Task: estimate the r2SCAN on HSE06 geometries result for Al replacing In (AlIn) in cubic In2O3 (charge +1, spin 1/2, on the In site with 6 O at a mean 2.19 Å, about C2 symmetry, nucleus: In with 6 O at 2.16 to 2.33 Å, 2.33 Å from the atom with the most spin, mean of 2 alike).
Answer: CQ(¹¹⁵In) 169 MHz and integrated spin magnetization in the atom's Voronoi volume -0.004 electrons

Q: What does PBEsol on HSE06 geometries give for Mn replacing Ga (MnGa) in InGaZnO4 (space group P2/m) (Ga and Zn ordered in rows, charge +2, spin 1, about Cs symmetry, nucleus: In with 6 O at 2.13 to 2.28 Å, 3.61 Å from the atom with the most spin, mean of 2 alike) (remark: the sign means little, as η is near 1)?
A: The CQ(¹¹⁵In) is 154 MHz.